Within r²SCAN, Sc2MnNi2Ga (P-3m1) is found to have a density of 6.11 g/cm³, an energy above competing phases of 43 meV/atom, a cohesive energy of 4.38 eV/atom and a states at Fermi level of 0.68 per eV per atom.
Within r²SCAN, Ag3AlGe2 (P21/m) is found to have a density of 7.21 g/cm³, an energy above competing phases of 63 meV/atom, a cohesive energy of 3.31 eV/atom and a states at Fermi level of 0.19 per eV per atom.